DFT results

[LDA] V2Al [I4/mmm]: mean density of states in a window of roughly ±0.2 eV centred on EF = 0.885 states/eV per atom, mean magnitude of the group velocity on the Fermi surface = 2.909 10⁵ m/s
[HSE06+D3(BJ)] In3Ga5Se5S3 [P3m1]: mean atomic volume = 24.2 Å³ per atom